Simulation summary

## ruthenium aluminide [Pm-3m], compressive loading in the [111] direction, uniaxial stress state
r2SCAN results
remark: past the first instability in r2SCAN
length of the most stretched Ru–Al bond at 24% compressive strain: 2.698 angstrom
length of the most stretched Ru–Al bond at 26% compressive strain: 2.713 angstrom
length of the most stretched Ru–Al bond at 28% compressive strain: 2.726 angstrom
length of the most stretched Ru–Al bond at 30% compressive strain: 2.741 angstrom